L12 ScAl$_3$; PET-MAD-S 1.6 (machine-learned potential); volume 17.2 Å^3/atom